DFT results

compound & symmetry & system & method & remark & result \\
\hline
MgCdTe2 & Pmc21 & (110) surface, 4.0 Å film & r2SCAN+D4 & - & surface energy γ 0.32 J/m^2 \\
SnSb$_{2}$Te$_{4}$ & R-3m & silver on the antimony site (Ag$_{\mathrm{Sb}}$), 1 in 8 & optB88-vdW & - & calculated widest gap in the density of states around E$_{F}$ 0.358 eV; calculated energy gap between occupied and unoccupied states 0.000 eV \\
SnPbTi$_{2}$O$_{6}$ & I4mm & - & r2SCAN & - & volumetric mass density 6.470 g/cm3; mean nearest-neighbour distance 1.970 Å; unit cell dimension a 5.416 Å; c-axis length 9.059 Å; Pb–neighbour distance averaged over the 8 closest atoms 2.651 Å; Sn–neighbour distance averaged over the 8 closest atoms 2.592 Å \\
FePd$_{2}$Ni$_{5}$ & I4/mmm & - & MACE-MPA-0 (machine-learned potential) & - & volume 12.3 Å³ per atom \\
SrNi$_{2}$ZnF$_{8}$ & Cmmm & sulfur on the fluorine site (S$_{\mathrm{F}}$) (next to 2 Ni and 1 Zn), 1 in 32 & DSH & - & calculated widest gap in the density of states around E$_{F}$ 5.459 eV; calculated energy gap between occupied and unoccupied states 5.459 eV; total spin magnetic moment of the cell 17 μ_B; highest spin moment of any atom 1.880 μ_B \\
LaCoC$_{2}$ & P4$_{1}$ & rhodium on the cobalt site (Rh$_{\mathrm{Co}}$), 25% Rh & r2SCAN & - & unit cell dimension a 3.893 Å; c-axis length 14.69 Å; average distance from the impurity site to the 4 nearest atoms 2.122 Å; per-atom volume change ΔV/V$_{0}$ 3.054 % \\
CoRhNi$_{4}$Si$_{6}$ & I4/mmm & - & rSCAN & - & DOS within ~0.4 eV of E$_{F}$ 0.468 states/eV per atom \\
Ba4Ca5Se3Te6 & C2 & - & MS1 & doubtful: it includes the strain energy of another functional's geometry & formation energy referenced to the P-3m1 phases of Ca$_{3}$SeTe$_{2}$ and Ba$_{3}$SeTe$_{2}$ 46.12 meV/atom \\
NiCu$_{4}$Al$_{2}$ & Cm & (010) face, 8.9 Å film & PBEsol & - & surface energy γ 1.86 J/m^2 \\
La$_{2}$ScAg & P4mm & (110) face, 10.0 Å film & HSE06 & - & calculated VBM–CBM gap 0.00 eV \\
HgIn$_{4}$P$_{4}$S & R3m & - & HSE06 & - & unit cell dimension a 4.174 Å; c-axis length 51.21 Å; volumetric mass density 5.261 g/cm3; mean nearest-neighbour distance 2.522 Å; closest atom–atom distance 2.471 Å \\
BaAgCuSeS & C2/m & - & HSE06 & - & formation energy from the elements -1.04 eV atom⁻¹ \\
LuB$_{2}$C & Pbam & germanium on the carbon site (Ge$_{\mathrm{C}}$), 1 in 8 & r2SCAN & - & unit cell dimension a 6.804 Å; lattice parameter b 6.887 Å; c-axis length 3.628 Å; average distance from the impurity site to the 3 nearest atoms 1.932 Å; per-atom volume change ΔV/V$_{0}$ 5.399 % \\
GaAlNAs & P222$_{1}$ & (110) face, 10.7 Å film & HSE06 & - & calculated VBM–CBM gap 0.72 eV \\
CdF$_{2}$ & P4$_{2}$/mnm & (110) face, 14.5 Å film & PBEsol & - & surface energy γ 0.41 J/m^2 \\
La$_{2}$Nb$_{25}$C$_{27}$ & R-3m & far pair & PBEsol & - & DOS within ~0.4 eV of E$_{F}$ 0.370 states/eV per atom \\
PdZnIn$_{4}$ & P4/mmm & (101) face, 14.8 Å film & EV93 & - & DOS within ~0.2 eV of E$_{F}$ 0.422 states/eV per atom \\
TlCuBiCl$_{6}$ & C2 & (100) face, 3.5 Å film & LDA & doubtful: it includes the strain energy of another functional's geometry & surface energy γ 0.31 J/m^2 \\
Cd$_{2}$HgSeTe$_{2}$ & Cmc2$_{1}$ & chlorine on the selenium site (Cl$_{\mathrm{Se}}$), 1 in 6 & PBEsol & doubtful: it relaxed to a cell whose proportions differ from the given one's by over 8% & substitutional energy 0.04 eV \\
CrIrNi & P2$_{1}$/m & - & HSE06 & - & DOS within ~0.2 eV of E$_{F}$ 0.552 states/eV per atom \\
Ti$_{3}$ZnAl$_{2}$ & P4/mmm & silicon on the aluminum site (Si$_{\mathrm{Al}}$), 1 in 18 & HSE06 & - & substitutional energy -0.45 eV \\
Mo$_{3}$WPt$_{8}$ & Immm & - & PET-OMat-S (machine-learned potential) & - & bulk modulus B 266 GPa \\
LaNiAu$_{2}$ & Cmcm & (001) face, 7.5 Å film & r2SCAN+rVV10 & - & E$_{vac}$ − E$_{F}$ 4.28 eV \\
Nb$_{2}$Cu & - & (001)-oriented slab, about 9 Å thick, with Cr for the outermost Nb & LDA & - & DOS within ~0.2 eV of E$_{F}$ 1.040 states/eV per atom; spin polarisation in the vicinity of the Fermi level -18.64 %; highest spin moment of any atom 1.818 μ_B \\